Simulation summary

TiRuRhPt in Pmmm by r²SCAN -> states at Fermi level with spin-orbit coupling 0.83 per eV per atom, cohesive energy with spin-orbit coupling 5.95 eV/atom
BiCuRuO5 in C2/c by r²SCAN -> states at Fermi level with spin-orbit coupling 0.06 per eV per atom
Ba4AlSb4 in P42/nmc by r²SCAN+rVV10 -> states at Fermi level with spin-orbit coupling 0.57 per eV per atom
ScIrAl2 in Cmcm by r²SCAN -> states at Fermi level with spin-orbit coupling 0.54 per eV per atom, cohesive energy with spin-orbit coupling 5.30 eV/atom
YAm₅N₆ in C2/m by r²SCAN -> states at Fermi level with spin-orbit coupling 1.10 per eV per atom
Ta₃WMo in C2/m by r²SCAN -> states at Fermi level with spin-orbit coupling 0.76 per eV per atom
Y6AuTe3Se2 in C2/m by r²SCAN+rVV10 -> states at Fermi level with spin-orbit coupling 0.31 per eV per atom
IrAuZn2 in Cmmm by r²SCAN -> states at Fermi level with spin-orbit coupling 0.23 per eV per atom
Ca₂Ga₃Sn in Cm by r²SCAN -> states at Fermi level with spin-orbit coupling 0.37 per eV per atom
La₄Au₅Ge₂ in P2/m by r²SCAN -> states at Fermi level with spin-orbit coupling 0.56 per eV per atom
V₂MnCoIr₂Ga₂ in P4̄m2 by r²SCAN -> states at Fermi level with spin-orbit coupling 0.53 per eV per atom
SrCuAu₄Sn₂ in R3̄m by r²SCAN -> states at Fermi level with spin-orbit coupling 0.28 per eV per atom
K₃LiHg₂F₉ in P3̄m1 by r²SCAN -> states at Fermi level with spin-orbit coupling 0.16 per eV per atom
In₂Sn₅ in R3̄m by r²SCAN -> states at Fermi level with spin-orbit coupling 0.50 per eV per atom
La₂PdPt₃P₄ in P4̄m2 by r²SCAN -> states at Fermi level with spin-orbit coupling 0.28 per eV per atom
Ca₂Au₃InAl₄ in P4̄m2 by r²SCAN -> states at Fermi level with spin-orbit coupling 0.41 per eV per atom
La6Au2CN in P21/c by r²SCAN -> states at Fermi level with spin-orbit coupling 0.75 per eV per atom
V₂Ir₃Al in P4/mmm by r²SCAN -> states at Fermi level with spin-orbit coupling 0.57 per eV per atom, cohesive energy with spin-orbit coupling 6.05 eV/atom
Pd14AgSn in P4/mmm by r²SCAN -> states at Fermi level with spin-orbit coupling 1.21 per eV per atom
Tl₂CrBr₄ in I4/mmm by r²SCAN+U+rVV10 -> states at Fermi level with spin-orbit coupling 0.11 per eV per atom
Mg₃NiPt₂In₃ in P6̄2m by r²SCAN -> states at Fermi level with spin-orbit coupling 0.31 per eV per atom
Ta₅Mn in Cmmm by r²SCAN -> states at Fermi level with spin-orbit coupling 0.98 per eV per atom, cohesive energy with spin-orbit coupling 6.77 eV/atom
Ni₂Ga₂Sn in P3̄m1 by r²SCAN -> states at Fermi level with spin-orbit coupling 0.25 per eV per atom
RbMnUS3 in Cmcm by r²SCAN+rVV10 -> states at Fermi level with spin-orbit coupling 0.23 per eV per atom
Hf₄Sb₃ in I4̄3d by r²SCAN -> states at Fermi level with spin-orbit coupling 0.67 per eV per atom
RhPt9Zn2 in P4/mmm by r²SCAN -> states at Fermi level with spin-orbit coupling 0.88 per eV per atom, cohesive energy with spin-orbit coupling 4.79 eV/atom
Nb₂RuPt in P4/mmm by r²SCAN -> states at Fermi level with spin-orbit coupling 0.79 per eV per atom, cohesive energy with spin-orbit coupling 6.46 eV/atom
Hf₄ZnInN₂ in P6̄m2 by r²SCAN -> states at Fermi level with spin-orbit coupling 0.32 per eV per atom
BaPt₃Ge₃ in Pm3̄n by r²SCAN -> states at Fermi level with spin-orbit coupling 0.49 per eV per atom
Ca₅Cu₂Sn₅ in Immm by r²SCAN -> states at Fermi level with spin-orbit coupling 0.39 per eV per atom
MgRuSn in Fdd2 by r²SCAN -> states at Fermi level with spin-orbit coupling 0.015 per eV per atom
Li3Sc3SnGe2 in P-62m by r²SCAN -> states at Fermi level with spin-orbit coupling 0.12 per eV per atom